DFT results

SnO2 (tin(IV) oxide) (space group #62) / hybrid DFT (HSE06) / calculated Eg^dir 3.28 eV; vs experiment: SnO2 (P42/mnm): band gap 3.54 eV
RhLaGeO (space group #129) / DFT (r2SCAN) / net magnetic moment μ 0.00 Bohr magnetons per atom
ScCu2Si2 (space group I4/mmm) / DFT (r2SCAN) / average volume per atom 14.5 A^3/atom
Al2Li (space group #139) / DFT (PBE) / ρ 2.02 g/cc / signed distance to the hull of all other phases (positive above) 32 meV/atom / atomization energy per atom 2.92 eV/atom / density of states at the Fermi energy 0.33 per eV per atom
NbGeSb (space group #129) / phonons alone in r2SCAN, at 300 K / electronic mean free path ℓ at T = 300 K calculated with r²SCAN 13.4 nm
InRhK2H6 (space group #160) / DFT (r2SCAN) / electron effective mass 0.58 m₀
CH3NH3SnI3 (space group #160) / r2SCAN with spin-orbit coupling / r2SCAN spin splitting at the conduction band minimum 3 meV / Rashba parameter at the conduction band minimum (r2SCAN) 0.44 eV Å / fraction of the CBM spin texture along a single axis (r2SCAN) 50 % / r²SCAN-calculated overall uniaxial share of spin polarisation at the conduction band edge 50 % / valence-band-edge valley splitting calculated with r²SCAN 0.000 meV
NaAlSi2S6 (space group Cc) / DFT (r2SCAN) / ΔEf -1.02 eV/atom